Calculated properties

At the rev-vdW-DF2 level, B in place of one N atom 4.8 Å below the N-terminated ε-TaN(10-11) surface (remark: this method missed its lab check on pure metals) shows a substitution energy (B taken from gaseous BH3 minus 3/2 H2, N returned to gaseous NH3 minus 3/2 H2) of 1.00 eV.